Within r2SCAN meta-GGA, an Ir-on-Rh substitution in TiRhAl5 (P4/mmm) (on 1 of 4 sublattice sites) is found to have a density of states within about 0.4 eV of the Fermi level of 0.368 states/eV per atom. A neutral missing B atom in NiB (Cmcm) (in the boron-rich limit, using a cell of 24 atoms) was studied in DFT-LDA, where its formation energy equals 0.26 eV. a (010)-oriented InMnF3 surface (Ama2) (13.5 Å thick) was studied in HISS (remark: not the ground state; doubtful: it includes the strain energy of another functional's geometry), where its surface energy equals 0.16 J/m². Within DFT-LDA, Mn3FeB4 (Pm) is found to have a density of states within about 0.4 eV of the Fermi level of 0.635 states/eV per atom, a spin polarisation near the Fermi level of -3.97 % and a largest spin moment on one atom of 1.760 μB. Within MVS, Hf substituting for W in W2B (I4/mcm) (1 in 16) is found to have a density of states within about 0.4 eV of the Fermi level of 0.440 states/eV per atom. Within MACE-MPA-0 (machine-learned potential), Fe6AlGa2B6 (C2/m) is found to have a bulk modulus of 192 GPa. A (110)-oriented slab of ZrPd2In (≈9-Å-thick layer) was studied in r2SCAN meta-GGA, where its work function equals 3.96 eV. In substituting for Mn (site 2 of 2) in MnSb2Te4 (P-1) (1 in 4) was studied in MACE-MPA-0 (machine-learned potential) (remark: not the ground state), where its substitution energy equals -0.20 eV. In3Ga2As4Sb (Cm) was studied in HSEsol, where its theoretical widest gap near the Fermi level equals 0.410 eV and its theoretical gap between filled and empty levels equals 0.410 eV. a (11-20)-oriented ScSnO2 surface (R-3m) (6.4 Å thick) was studied in DFT (PBEsol), where its surface energy equals 1.07 J/m². Within r²SCAN+SOC, a (001)-oriented Zn2ZrGe2 surface (Cmcm) (3.8 Å thick) is found to have a theoretical band gap of 0.00 eV. SrYAgSe3 (P21/m) was studied in SevenNet-l3i5 (machine-learned potential), where its lowest optical phonon at the zone centre (negative if imaginary) equals 42.38 cm⁻¹. Within vdW-DF3-opt1, a (100)-oriented In3GaAlSb5 surface (Imm2) (6.8 Å thick) is found to have an electron affinity of 4.64 eV. Within r²SCAN+D3(BJ), a sheet of CaSn2S5 (Pmmn) (1 layer) is found to have a mean distance to the nearest neighbour of 2.427 Å, a height between the outermost atoms of 6.527 Å, a lattice constant a of 3.797 Å and a lattice constant b of 6.506 Å. Within DFT-LDA, a (110)-oriented ScHfZn2 surface (Fm-3m) (9.3 Å thick) is found to have a work function of 3.67 eV. Within BEEF-vdW, Hf4Ta3MoGe4 (Pm) is found to have a formation energy of -0.55 eV per atom.